Simulation summary

Q: What does r²SCAN give for ZrPt$_{4}$STe$_{9}$ (space group No. 8)?
A: The density of states within about 0.4 eV of the Fermi level is 0.242 states/eV per atom.

Q: What does GGA-PBEsol give for ZnCu$_{2}$GeTe$_{4}$ (space group No. 40)?
A: The density of states within about 0.4 eV of the Fermi level is 0.351 states/eV per atom and the energy relative to the I-4 order is 43.53 meV/atom.

Task: estimate the WC result for Sn$_{3}$AuPd$_{12}$ (space group No. 123).
Answer: density of states within about 0.4 eV of the Fermi level 0.752 states/eV per atom

Task: estimate the OFR2 result for Ga$_{3}$ZnAu$_{2}$ (space group No. 115).
Answer: density of states within about 0.4 eV of the Fermi level 0.337 states/eV per atom

Q: What does GGA-PBEsol give for Al$_{5}$Mn$_{3}$ (space group No. 65) ((001) biaxial strain, ε = +1.5%)?
A: The density of states within about 0.4 eV of the Fermi level is 0.551 states/eV per atom, the largest spin moment on one atom is 2.350 μB, the energy relative to the unstrained cell is 3.461 meV/atom and the mean in-plane stress, positive in tension is 2.826 GPa.

Q: What does vdW-DF-C09 give for NiCo$_{3}$Ta$_{2}$Si$_{6}$ (space group No. 160) (P = 12 GPa)?
A: The density of states within about 0.4 eV of the Fermi level is 0.342 states/eV per atom.

Task: estimate the r2SCAN+D3(BJ) result for Hf3PtTe8 (space group P-3m1).
Answer: density of states within about 0.4 eV of the Fermi level 0.231 states/eV per atom

Task: estimate the r²SCAN result for triclinic C₆H₁₄AgN₄O₁₂ (space group No. 2).
Answer: density of states within about 0.4 eV of the Fermi level 0.084 states/eV per atom

Task: estimate the r²SCAN result for V6NiP (space group P3).
Answer: density of states within about 0.4 eV of the Fermi level 1.033 states/eV per atom and energy relative to the Pm-3 order -16.98 meV/atom

Q: What does rev-vdW-DF2 give for Ge5Te6 (space group R-3m) (+2% biaxial strain in the (0001) plane)?
A: The density of states within about 0.4 eV of the Fermi level is 0.527 states/eV per atom, the energy relative to the unstrained cell is 3.693 meV/atom and the mean in-plane stress, positive in tension is 0.887 GPa.

Task: estimate the HSE result for CaFeNiSi2 (space group F222).
Answer: density of states within about 0.4 eV of the Fermi level 0.276 states/eV per atom

Task: estimate the r²SCAN result for RhFeSrAs$_{2}$ (space group No. 22) (ordered variant in F222).
Answer: density of states within about 0.4 eV of the Fermi level 0.443 states/eV per atom and energy relative to the I-4m2 order -27.75 meV/atom

Q: What does r²SCAN give for MnVBaP$_{2}$ (space group No. 5) (remark: doubtful)?
A: The density of states within about 0.4 eV of the Fermi level is 0.458 states/eV per atom, the spin polarisation near the Fermi level is -24.86 %, the largest spin moment on one atom is 3.856 μB and the energy relative to the I-4m2 order is 57.49 meV/atom.

Task: estimate the TM result for PdNi$_{11}$V$_{2}$Ca$_{2}$ (space group No. 139).
Answer: density of states within about 0.4 eV of the Fermi level 0.885 states/eV per atom

Task: estimate the HSE result for Zr$_{7}$HfC$_{4}$O (space group No. 160).
Answer: density of states within about 0.4 eV of the Fermi level 0.335 states/eV per atom

Task: estimate the optPBE-vdW result for Nb$_{3}$GeO$_{6}$ (space group No. 182) (+1.6% biaxial strain parallel to (0001), zero out-of-plane strain).
Answer: density of states within about 0.4 eV of the Fermi level 0.456 states/eV per atom, energy relative to the unstrained cell 8.407 meV/atom and mean in-plane stress, positive in tension 6.460 GPa

Task: estimate the GGA-PBEsol result for Ni$_{10}$Mn (space group No. 12) ([010] axis strained uniaxially by +2.4%).
Answer: density of states within about 0.4 eV of the Fermi level 1.441 states/eV per atom, spin polarisation near the Fermi level -40.47 %, largest spin moment on one atom 3.055 μB, energy relative to the unstrained cell 3.250 meV/atom and uniaxial stress, positive in tension 4.223 GPa

Task: estimate the DFT-LDA result for 1T-vanadium(IV) telluride (FM).
Answer: density of states within about 0.4 eV of the Fermi level 0.762 states/eV per atom and largest spin moment on one atom 0.000 μB

Q: What does GGA-PBEsol give for Mo15Co (space group Pm-3m)?
A: The density of states within about 0.4 eV of the Fermi level is 0.800 states/eV per atom, the spin polarisation near the Fermi level is -3.69 % and the largest spin moment on one atom is 1.229 μB.

Q: What does DFT-LDA give for CrCa$_{2}$P$_{3}$ (space group No. 2) (-3% biaxial strain parallel to (001), zero out-of-plane strain)?
A: The density of states within about 0.4 eV of the Fermi level is 0.441 states/eV per atom.

Task: estimate the HSEsol result for AlIrNbLi (space group No. 111) ((100) biaxial strain, ε = -0.8%).
Answer: density of states within about 0.4 eV of the Fermi level 0.116 states/eV per atom, energy relative to the unstrained cell 1.655 meV/atom and mean in-plane stress, positive in tension -2.322 GPa

Task: estimate the GGA-PBEsol result for PdNiPt$_{10}$ (space group No. 12).
Answer: density of states within about 0.4 eV of the Fermi level 1.155 states/eV per atom, spin polarisation near the Fermi level -1.57 % and largest spin moment on one atom 0.200 μB

Q: What does DFT-LDA give for η-TiNi3 (space group P63/mmc)?
A: The density of states within about 0.4 eV of the Fermi level is 0.300 states/eV per atom.

Q: What does GGA-PBEsol give for SnCdBe$_{4}$S$_{6}$ (space group No. 10)?
A: The density of states within about 0.4 eV of the Fermi level is 0.053 states/eV per atom, the shear modulus (Hill average) is 44.49 GPa, the Young's modulus (Hill average) is 114.4 GPa, the Poisson's ratio (Hill average) is 0.286, the longitudinal speed of sound in a polycrystal is 5.909 km/s and the transverse speed of sound in a polycrystal is 3.236 km/s.